{"compound": "Cu₂Hg₂SnO₅", "space_group": "P1̄", "method": "r2SCAN+rVV10", "density ρ [g/cm³]": 8.33, "decomposition energy (negative if stable) [meV per atom]": 150, "crystal binding energy relative to isolated atoms [eV atom⁻¹]": 3.59, "DOS at EF [per eV per atom]": 0.04}
{"compound": "calcite-type indium borate", "space_group": "R3̄c", "method": "r2SCAN meta-GGA", "density ρ [g/cm³]": 5.49, "crystal binding energy relative to isolated atoms [eV atom⁻¹]": 5.71}
{"compound": "NaLi₃Tl₂Bi₂", "space_group": "P3̄m1", "method": "r2SCAN+rVV10", "density ρ [g/cm³]": 7.54, "decomposition energy (negative if stable) [meV per atom]": 43, "crystal binding energy relative to isolated atoms [eV atom⁻¹]": 2.35, "DOS at EF [per eV per atom]": 0.00}
{"compound": "pseudobrookite ferric titanate", "method": "r2SCAN+U", "density ρ [g/cm³]": 4.34, "decomposition energy (negative if stable) [meV per atom]": 28, "experiment": "density = 4.39 g/cm³ (pseudobrookite)"}
{"compound": "La2ScN3", "space_group": "P1", "method": "r2SCAN meta-GGA", "density ρ [g/cm³]": 6.12, "decomposition energy (negative if stable) [meV per atom]": 81, "crystal binding energy relative to isolated atoms [eV atom⁻¹]": 6.04}
{"compound": "Ag2Zn2O5", "space_group": "C2", "method": "r2SCAN meta-GGA", "density ρ [g/cm³]": 5.76, "decomposition energy (negative if stable) [meV per atom]": 30, "crystal binding energy relative to isolated atoms [eV atom⁻¹]": 3.31, "DOS at EF [per eV per atom]": 0.16}
{"compound": "CsBa₂Au₂Bi", "space_group": "P3̄m1", "method": "r2SCAN+rVV10", "density ρ [g/cm³]": 7.97, "decomposition energy (negative if stable) [meV per atom]": 105, "crystal binding energy relative to isolated atoms [eV atom⁻¹]": 3.31, "DOS at EF [per eV per atom]": 0.02}
{"compound": "HfVO3", "space_group": "R3c", "method": "r2SCAN+U", "density ρ [g/cm³]": 7.87, "decomposition energy (negative if stable) [meV per atom]": 34}
{"compound": "LaNi₈", "space_group": "R3̄m", "method": "r2SCAN meta-GGA", "density ρ [g/cm³]": 8.43, "decomposition energy (negative if stable) [meV per atom]": 108, "crystal binding energy relative to isolated atoms [eV atom⁻¹]": 4.62, "DOS at EF [per eV per atom]": 0.90}
{"compound": "V₈Rh", "space_group": "I4/mmm", "method": "r2SCAN meta-GGA", "density ρ [g/cm³]": 7.13, "decomposition energy (negative if stable) [meV per atom]": 2, "crystal binding energy relative to isolated atoms [eV atom⁻¹]": 4.95, "DOS at EF [per eV per atom]": 1.14}
{"compound": "SiP₂N₄S", "space_group": "P2₁", "method": "r2SCAN+rVV10", "density ρ [g/cm³]": 2.87, "decomposition energy (negative if stable) [meV per atom]": 45, "crystal binding energy relative to isolated atoms [eV atom⁻¹]": 4.90}
{"compound": "Sn", "space_group": "Pm-3m", "system": "no spin", "method": "r2SCAN meta-GGA", "density ρ [g/cm³]": 6.91, "crystal binding energy relative to isolated atoms [eV atom⁻¹]": 3.12, "DOS at EF [per eV per atom]": 0.545, "experiment": "Sn (I41/amd): density = 7.2984 g/cm³ (293 K), cohesive energy = 301.2 kJ/mol (sublimation enthalpy at 298 K)"}